DFT results

- In3P2As (space group P-4m2), P-4m2 order with 22% unlike pairs: PET-OMAD-S (machine-learned potential) energy relative to the P-4m2 ordering with 44% unlike pairs -0.005 meV per atom
- BiCoY6Sb (space group P-6), +1% biaxial strain in the (10-10) plane: optB88-vdW (remark: doubtful: the average over energy may be far from the value at the Fermi level itself, and can even change the other way) density of electronic states g(E) within roughly 0.2 eV on either side of the Fermi level 1.297 states/eV per atom
- Fe4Ni2GaGe (space group P-4m2): MACE-MPA-0 (machine-learned potential) (remark: without LO-TO splitting) highest-frequency Γ mode without LO–TO splitting 255 cm⁻¹
- BSb (space group P42/mnm), +3.6% shear strain between [110] and [001]: HSE06 hybrid DFT mean nearest-neighbour distance 2.237 Å, shortest center-to-vertex distance in the Sb coordination polyhedron 2.228 Å, maximum distance from Sb to its first-shell neighbors 2.293 Å